Relaxed structures from a DFT study of Cu on Ge's site at the Lomer edge dislocation in Ge (Fd-3m)

They can include metastable forms and reference structures, such as a clean host or a free molecule. Learned potentials proposed many of the starting structures, and made any amorphous part.

The defect in the dipole's cell (CuGe559, net moment 0.4 μB), relaxed in r2SCAN:
560
Lattice="19.962 -20.1924 -2.0262 19.9653 20.1924 1.9898 0 0 16.0607" pbc="T T T"
Ge 20.06 -18.033 -0.018
Ge 22.162 -16.588 -0.023
Ge 18.178 -16.549 -0.021
Ge 20.496 -12.268 -0.02
Ge 24.507 -12.262 -0.023
Ge 16.594 -12.214 -0.014
Ge 12.651 -12.116 -0.003
Ge 14.655 -10.785 -0.012
Ge 18.564 -10.792 -0.017
Ge 22.504 -10.812 -0.022
Ge 26.572 -10.832 -0.023
Ge 8.646 -6.785 -0.007
Ge 12.64 -6.783 -0.012
Ge 16.516 -6.617 -0.015
Ge 20.394 -6.487 -0.021
Ge 24.435 -6.424 -0.016
Ge 28.562 -6.275 -0.02
Ge 32.656 -6.282 -0.023
Ge 10.642 -5.485 -0.011
Ge 6.781 -5.276 -0.008
Ge 14.505 -5.275 -0.013
Ge 18.35 -5.06 -0.019
Ge 22.331 -5.025 -0.021
Ge 26.407 -4.915 -0.009
Ge 34.823 -4.945 -0.027
Ge 30.607 -4.732 -0.009
Ge 9.397 -1.319 -0.011
Ge 11.889 -1.319 -0.011
Ge 5.642 -0.826 -0.004
Ge 15.643 -0.824 -0.017
Ge 1.613 -0.747 -0.001
Ge 19.674 -0.744 -0.02
Ge 23.719 -0.68 -0.024
Ge 37.501 -0.686 -0.033
Ge 27.834 -0.538 -0.039
Ge 33.397 -0.546 -0.031
Ge 19.705 -19.443 1.99
Ge 22.343 -15.154 1.987
Ge 18.362 -15.132 1.989
Ge 20.399 -13.697 1.987
Ge 24.43 -13.731 1.984
Ge 16.519 -13.585 1.992
Ge 10.643 -9.442 1.998
Ge 14.659 -9.44 1.993
Ge 18.565 -9.398 1.99
Ge 22.506 -9.356 1.985
Ge 26.575 -9.324 1.983
Ge 30.608 -9.315 1.981
Ge 8.629 -8.118 2
Ge 12.655 -8.116 1.995
Ge 16.585 -7.99 1.992
Ge 20.49 -7.913 1.987
Ge 24.505 -7.899 1.986
Ge 28.584 -7.8 1.985
Ge 10.643 -4.183 1.997
Ge 6.871 -3.914 2
Ge 14.416 -3.913 1.994
Ge 18.162 -3.642 1.988
Ge 22.145 -3.59 1.983
Ge 34.958 -3.48 1.978
Ge 26.277 -3.425 2.002
Ge 30.609 -3.172 1.996
Ge 8.87 -2.607 1.996
Ge 12.415 -2.608 1.997
Ge 5.196 -2.224 2.004
Ge 16.088 -2.221 1.991
Ge 20.036 -2.15 1.99
Ge 24.052 -2.091 1.988
Ge 37.159 -2.104 1.975
Ge 33.005 -1.939 1.996
Ge 28.229 -1.841 2.042
Ge 8.279 1.971 2.001
Ge 13.007 1.971 1.994
Ge 4.115 2.113 2.005
Ge 17.17 2.114 1.99
Ge 21.188 2.161 1.985
Ge 36.07 2.228 1.975
Ge 25.124 2.253 1.974
Ge 28.836 2.381 2.026
Ge 32.424 2.565 2.013
Ge 10.642 3.245 1.997
Ge 6.309 3.499 2
Ge 14.975 3.499 1.994
Ge 19.086 3.604 1.99
Ge 23.059 3.657 1.98
Ge 26.909 3.83 1.979
Ge 34.388 3.913 1.963
Ge 30.573 4.055 2.016
Ge 8.622 7.84 2
Ge 12.668 7.838 1.997
Ge 16.747 7.926 1.994
Ge 20.757 7.92 1.989
Ge 24.669 7.957 1.993
Ge 28.597 8.079 1.991
Ge 10.645 9.352 2
Ge 14.68 9.355 1.997
Ge 18.75 9.372 1.993
Ge 22.697 9.384 1.99
Ge 26.593 9.405 1.987
Ge 30.606 9.408 1.982
Ge 24.737 13.572 1.986
Ge 16.83 13.746 1.995
Ge 20.862 13.696 1.992
Ge 22.901 15.128 1.989
Ge 18.923 15.16 1.993
Ge 20.059 -18.033 3.998
Ge 22.162 -16.589 3.994
Ge 18.177 -16.55 3.997
Ge 20.497 -12.267 3.994
Ge 24.507 -12.261 3.991
Ge 16.595 -12.214 3.998
Ge 12.651 -12.115 3.995
Ge 14.655 -10.785 3.998
Ge 18.564 -10.792 3.997
Ge 22.504 -10.812 3.992
Ge 26.572 -10.832 3.99
Ge 8.646 -6.785 4.007
Ge 12.64 -6.783 4.002
Ge 16.516 -6.617 3.999
Ge 20.394 -6.485 3.993
Ge 24.431 -6.424 3.99
Ge 28.562 -6.271 3.989
Ge 32.658 -6.28 3.986
Ge 10.642 -5.485 4.004
Ge 6.781 -5.276 4.007
Ge 14.505 -5.274 4.002
Ge 18.349 -5.059 3.996
Ge 22.33 -5.021 3.993
Ge 26.401 -4.915 3.99
Ge 34.825 -4.942 3.984
Ge 30.611 -4.73 3.988
Ge 9.396 -1.32 4.005
Ge 11.887 -1.32 4.005
Ge 5.646 -0.827 4.012
Ge 15.634 -0.825 3.999
Ge 1.624 -0.747 4.015
Ge 19.652 -0.746 3.997
Ge 23.657 -0.689 3.993
Ge 37.524 -0.685 3.982
Ge 33.432 -0.5 3.985
Ge 27.731 -0.272 3.99
Ge 7.87 0.553 4.009
Ge 13.411 0.554 4.001
Ge 3.774 0.693 4.013
Ge 17.505 0.696 3.998
Ge 21.526 0.755 3.996
Ge 35.65 0.825 3.981
Ge 25.479 0.872 3.993
Cu 29.464 1.244 3.987
Ge 31.812 1.283 3.987
Ge 10.644 4.782 4.005
Ge 6.441 4.963 4.009
Ge 14.847 4.962 4.002
Ge 18.91 5.037 3.998
Ge 22.887 5.061 3.995
Ge 26.766 5.199 3.989
Ge 34.48 5.255 3.985
Ge 30.594 5.409 3.99
Ge 8.595 6.318 4.007
Ge 12.692 6.317 4.005
Ge 16.82 6.458 4.002
Ge 20.852 6.494 3.998
Ge 24.759 6.569 3.992
Ge 28.611 6.733 3.99
Ge 32.588 6.73 3.986
Ge 18.751 10.824 4.001
Ge 22.693 10.783 3.995
Ge 26.592 10.75 3.992
Ge 14.681 10.862 4.004
Ge 24.666 12.2 3.993
Ge 16.753 12.28 4.003
Ge 20.766 12.268 3.998
Ge 12.671 12.387 4.007
Ge 23.09 16.547 3.997
Ge 19.109 16.595 4
Ge 21.214 18.037 3.997
Ge 28.231 -1.84 5.938
Ge 28.833 2.38 5.949
Ge 19.692 -19.443 6.005
Ge 22.344 -15.153 6.002
Ge 18.364 -15.131 6.004
Ge 20.401 -13.696 6.002
Ge 24.431 -13.73 5.999
Ge 16.529 -13.575 6.011
Ge 10.643 -9.443 6.008
Ge 14.659 -9.439 6.003
Ge 18.565 -9.398 6.004
Ge 22.506 -9.356 5.997
Ge 26.575 -9.323 5.996
Ge 30.608 -9.314 5.993
Ge 8.629 -8.118 6.013
Ge 12.655 -8.116 6.008
Ge 16.585 -7.99 6.005
Ge 20.49 -7.913 6.001
Ge 24.505 -7.899 5.995
Ge 28.584 -7.799 5.992
Ge 10.642 -4.183 6.013
Ge 6.87 -3.915 6.016
Ge 14.415 -3.914 6.01
Ge 18.16 -3.644 6.005
Ge 22.144 -3.59 6.001
Ge 34.959 -3.48 5.992
Ge 26.276 -3.424 5.975
Ge 30.61 -3.171 5.979
Ge 8.87 -2.608 6.013
Ge 12.414 -2.609 6.013
Ge 5.196 -2.225 6.019
Ge 16.088 -2.222 6.007
Ge 20.034 -2.151 6.005
Ge 24.052 -2.091 5.999
Ge 37.159 -2.104 5.987
Ge 33.006 -1.94 5.973
Ge 8.279 1.971 6.017
Ge 13.007 1.971 6.01
Ge 4.115 2.113 6.021
Ge 17.17 2.114 6.007
Ge 21.189 2.161 6.006
Ge 36.07 2.228 5.989
Ge 25.124 2.253 6.011
Ge 32.423 2.566 5.962
Ge 10.642 3.245 6.013
Ge 6.309 3.499 6.016
Ge 14.975 3.498 6.01
Ge 19.086 3.603 6.008
Ge 23.059 3.656 6.011
Ge 26.907 3.831 6.001
Ge 34.388 3.913 6.006
Ge 30.57 4.054 5.962
Ge 8.622 7.84 6.014
Ge 12.668 7.839 6.012
Ge 16.747 7.926 6.009
Ge 20.757 7.92 6.004
Ge 24.669 7.957 5.991
Ge 28.597 8.079 5.989
Ge 10.645 9.352 6.013
Ge 14.681 9.356 6.011
Ge 18.75 9.373 6.008
Ge 22.697 9.384 5.999
Ge 26.593 9.406 5.997
Ge 30.606 9.408 5.992
Ge 24.736 13.572 6
Ge 16.83 13.747 6.01
Ge 20.861 13.697 6.006
Ge 22.901 15.129 6.004
Ge 18.923 15.161 6.007
Ge 20.055 -18.034 8.013
Ge 22.159 -16.589 8.009
Ge 18.175 -16.548 8.011
Ge 20.498 -12.266 8.009
Ge 24.507 -12.261 8.006
Ge 16.598 -12.208 8.017
Ge 12.648 -12.112 8.003
Ge 14.655 -10.784 8.007
Ge 18.567 -10.788 8.014
Ge 22.505 -10.811 8.005
Ge 26.572 -10.832 8.003
Ge 8.646 -6.787 8.022
Ge 12.639 -6.785 8.017
Ge 16.513 -6.622 8.016
Ge 20.393 -6.487 8.008
Ge 24.435 -6.422 7.995
Ge 28.562 -6.275 7.997
Ge 32.657 -6.282 7.996
Ge 10.642 -5.487 8.02
Ge 6.781 -5.278 8.023
Ge 14.504 -5.276 8.018
Ge 18.348 -5.063 8.013
Ge 22.331 -5.024 8.007
Ge 26.408 -4.913 7.987
Ge 34.823 -4.945 7.996
Ge 30.608 -4.733 7.983
Ge 9.396 -1.319 8.02
Ge 11.888 -1.319 8.02
Ge 5.642 -0.827 8.027
Ge 15.643 -0.824 8.014
Ge 1.613 -0.747 8.03
Ge 19.674 -0.744 8.013
Ge 23.719 -0.68 8.011
Ge 37.501 -0.687 7.996
Ge 27.834 -0.539 8.019
Ge 33.398 -0.547 8
Ge 7.868 0.553 8.024
Ge 13.416 0.553 8.017
Ge 3.767 0.693 8.028
Ge 17.517 0.695 8.014
Ge 21.558 0.751 8.012
Ge 25.598 0.834 8.003
Ge 35.624 0.828 7.995
Ge 31.867 1.32 7.995
Ge 10.644 4.783 8.021
Ge 6.441 4.964 8.024
Ge 14.847 4.962 8.018
Ge 18.909 5.038 8.015
Ge 22.882 5.065 8.015
Ge 26.753 5.235 7.989
Ge 34.488 5.272 8.004
Ge 30.591 5.413 7.961
Ge 8.595 6.319 8.022
Ge 12.692 6.318 8.02
Ge 16.819 6.458 8.018
Ge 20.848 6.498 8.016
Ge 24.742 6.589 8
Ge 28.615 6.745 7.996
Ge 32.586 6.735 7.984
Ge 18.751 10.825 8.016
Ge 22.693 10.783 8.005
Ge 26.592 10.751 8.003
Ge 14.681 10.862 8.018
Ge 24.666 12.2 8.007
Ge 16.754 12.28 8.017
Ge 20.766 12.268 8.011
Ge 12.671 12.387 8.017
Ge 23.09 16.546 8.013
Ge 19.11 16.595 8.016
Ge 21.215 18.037 8.011
Ge 29.373 1.325 8.052
Ge 19.69 -19.443 10.02
Ge 22.343 -15.153 10.017
Ge 18.365 -15.13 10.02
Ge 20.402 -13.694 10.017
Ge 24.431 -13.73 10.014
Ge 16.525 -13.58 10.022
Ge 10.643 -9.445 10.028
Ge 14.652 -9.449 10.024
Ge 18.567 -9.395 10.02
Ge 22.506 -9.355 10.01
Ge 26.575 -9.325 10.01
Ge 30.608 -9.316 10.007
Ge 8.63 -8.12 10.03
Ge 12.654 -8.117 10.025
Ge 16.58 -7.997 10.023
Ge 20.491 -7.911 10.017
Ge 24.507 -7.899 10.006
Ge 28.584 -7.803 10.005
Ge 10.643 -4.184 10.028
Ge 6.87 -3.915 10.03
Ge 14.417 -3.914 10.025
Ge 18.164 -3.644 10.019
Ge 22.15 -3.592 10.015
Ge 26.264 -3.484 10.014
Ge 34.955 -3.489 10.008
Ge 30.612 -3.224 10.01
Ge 8.87 -2.608 10.027
Ge 12.415 -2.609 10.028
Ge 5.195 -2.225 10.034
Ge 16.09 -2.223 10.022
Ge 20.04 -2.154 10.02
Ge 24.064 -2.102 10.015
Ge 37.153 -2.106 10.003
Ge 28.234 -1.966 10.016
Ge 32.986 -1.961 10.006
Ge 8.278 1.971 10.032
Ge 13.009 1.971 10.025
Ge 4.112 2.113 10.036
Ge 17.176 2.113 10.021
Ge 21.198 2.159 10.019
Ge 25.151 2.221 10.014
Ge 36.068 2.224 10.004
Ge 28.839 2.608 10.039
Ge 32.387 2.601 10.006
Ge 10.642 3.245 10.029
Ge 6.308 3.499 10.031
Ge 14.978 3.498 10.025
Ge 19.092 3.603 10.022
Ge 23.078 3.643 10.019
Ge 26.834 3.902 10.015
Ge 34.387 3.909 10.008
Ge 30.611 4.177 10.01
Ge 8.622 7.84 10.029
Ge 12.668 7.839 10.027
Ge 16.746 7.927 10.025
Ge 20.756 7.922 10.021
Ge 24.665 7.967 10.007
Ge 28.598 8.084 10.004
Ge 10.645 9.352 10.027
Ge 14.68 9.356 10.025
Ge 18.749 9.374 10.024
Ge 22.693 9.391 10.014
Ge 26.592 9.409 10.01
Ge 30.607 9.413 10.006
Ge 24.737 13.57 10.016
Ge 16.83 13.746 10.025
Ge 20.863 13.695 10.022
Ge 22.902 15.127 10.019
Ge 18.924 15.159 10.022
Ge 20.055 -18.034 12.028
Ge 22.159 -16.588 12.023
Ge 18.175 -16.548 12.026
Ge 20.499 -12.264 12.025
Ge 24.508 -12.26 12.021
Ge 16.598 -12.208 12.028
Ge 14.655 -10.785 12.039
Ge 18.567 -10.788 12.026
Ge 22.508 -10.807 12.022
Ge 26.573 -10.83 12.02
Ge 8.646 -6.787 12.038
Ge 12.639 -6.785 12.033
Ge 16.514 -6.621 12.029
Ge 20.394 -6.487 12.025
Ge 24.425 -6.443 12.02
Ge 28.56 -6.292 12.019
Ge 32.661 -6.294 12.017
Ge 10.641 -5.487 12.035
Ge 6.781 -5.278 12.038
Ge 14.504 -5.276 12.032
Ge 18.348 -5.063 12.026
Ge 22.332 -5.026 12.024
Ge 26.396 -4.95 12.02
Ge 34.823 -4.949 12.015
Ge 30.61 -4.76 12.018
Ge 9.397 -1.319 12.035
Ge 11.889 -1.319 12.035
Ge 5.641 -0.827 12.042
Ge 15.645 -0.825 12.029
Ge 1.612 -0.748 12.045
Ge 19.678 -0.746 12.027
Ge 23.722 -0.688 12.024
Ge 37.5 -0.689 12.012
Ge 27.83 -0.548 12.02
Ge 33.396 -0.549 12.015
Ge 7.868 0.553 12.039
Ge 13.417 0.553 12.032
Ge 3.766 0.693 12.043
Ge 17.52 0.694 12.028
Ge 21.563 0.75 12.026
Ge 25.599 0.828 12.023
Ge 35.623 0.828 12.012
Ge 29.372 1.308 12.017
Ge 31.864 1.318 12.018
Ge 10.644 4.784 12.036
Ge 6.441 4.964 12.039
Ge 14.848 4.963 12.033
Ge 18.91 5.038 12.029
Ge 22.89 5.058 12.025
Ge 26.739 5.267 12.02
Ge 34.481 5.268 12.015
Ge 30.617 5.478 12.02
Ge 8.594 6.32 12.037
Ge 12.692 6.318 12.034
Ge 16.82 6.459 12.032
Ge 20.853 6.493 12.028
Ge 24.729 6.608 12.022
Ge 28.612 6.765 12.02
Ge 32.611 6.773 12.016
Ge 26.594 10.747 12.023
Ge 18.751 10.826 12.031
Ge 22.695 10.782 12.025
Ge 14.68 10.862 12.032
Ge 24.668 12.198 12.023
Ge 16.753 12.28 12.032
Ge 20.767 12.267 12.029
Ge 12.669 12.386 12.03
Ge 23.088 16.546 12.028
Ge 19.106 16.593 12.031
Ge 21.211 18.036 12.026
Ge 12.648 -12.113 12.051
Ge 19.692 -19.442 14.035
Ge 22.344 -15.153 14.032
Ge 18.364 -15.13 14.035
Ge 20.402 -13.694 14.031
Ge 24.431 -13.73 14.029
Ge 16.528 -13.575 14.033
Ge 10.643 -9.443 14.048
Ge 14.659 -9.439 14.044
Ge 18.565 -9.399 14.036
Ge 22.506 -9.356 14.033
Ge 26.575 -9.326 14.03
Ge 30.608 -9.317 14.027
Ge 8.629 -8.118 14.046
Ge 12.655 -8.116 14.041
Ge 16.585 -7.99 14.039
Ge 20.49 -7.914 14.033
Ge 24.506 -7.901 14.035
Ge 28.584 -7.803 14.033
Ge 10.643 -4.183 14.042
Ge 6.87 -3.914 14.045
Ge 14.417 -3.913 14.04
Ge 18.164 -3.644 14.033
Ge 22.15 -3.592 14.031
Ge 26.264 -3.484 14.025
Ge 34.954 -3.488 14.023
Ge 30.611 -3.224 14.026
Ge 8.87 -2.607 14.042
Ge 12.415 -2.609 14.043
Ge 5.195 -2.225 14.049
Ge 16.091 -2.223 14.037
Ge 20.04 -2.154 14.034
Ge 24.065 -2.102 14.033
Ge 37.153 -2.106 14.02
Ge 28.233 -1.966 14.025
Ge 32.986 -1.961 14.024
Ge 8.278 1.971 14.046
Ge 13.009 1.971 14.039
Ge 17.176 2.114 14.035
Ge 21.198 2.159 14.032
Ge 25.152 2.221 14.031
Ge 36.068 2.224 14.021
Ge 28.84 2.608 13.994
Ge 32.387 2.601 14.03
Ge 10.642 3.245 14.043
Ge 6.308 3.499 14.046
Ge 14.978 3.498 14.04
Ge 19.092 3.603 14.036
Ge 23.078 3.644 14.033
Ge 26.835 3.903 14.025
Ge 34.387 3.909 14.021
Ge 30.613 4.177 14.028
Ge 8.622 7.841 14.045
Ge 12.667 7.84 14.042
Ge 16.745 7.927 14.039
Ge 20.756 7.922 14.033
Ge 24.666 7.967 14.038
Ge 28.598 8.084 14.037
Ge 10.644 9.354 14.043
Ge 14.679 9.357 14.041
Ge 18.749 9.374 14.037
Ge 22.693 9.39 14.036
Ge 26.592 9.409 14.034
Ge 30.607 9.413 14.029
Ge 24.737 13.57 14.031
Ge 16.83 13.744 14.041
Ge 20.862 13.695 14.038
Ge 22.901 15.127 14.034
Ge 18.923 15.159 14.038
Ge 4.112 2.113 14.05
Ge 13.416 0.554 16.047
Ge 17.517 0.696 16.043
Ge 21.559 0.752 16.04
Ge 25.598 0.834 16.043
Ge 35.623 0.829 16.028
Ge 29.373 1.326 15.982
Ge 31.867 1.32 16.04
Ge 14.846 4.963 16.047
Ge 18.908 5.038 16.043
Ge 22.881 5.065 16.035
Ge 34.488 5.271 16.026
Ge 12.691 6.318 16.049
Ge 16.819 6.459 16.046
Ge 20.847 6.498 16.04
Ge 24.742 6.588 16.045
Ge 28.616 6.745 16.045
Ge 32.586 6.734 16.048
Ge 18.752 10.824 16.046
Ge 22.693 10.783 16.044
Ge 26.592 10.75 16.042
Ge 24.666 12.199 16.039
Ge 16.754 12.278 16.049
Ge 20.766 12.267 16.045
Ge 23.088 16.546 16.043
Ge 19.105 16.594 16.046
Ge 21.211 18.036 16.042
Ge 7.868 0.553 16.054
Ge 3.768 0.693 16.058
Ge 10.643 4.784 16.051
Ge 6.441 4.964 16.054
Ge 26.753 5.235 16.05
Ge 30.59 5.412 16.079
Ge 8.595 6.32 16.052
Ge 14.681 10.861 16.051
Ge 12.669 12.386 16.055
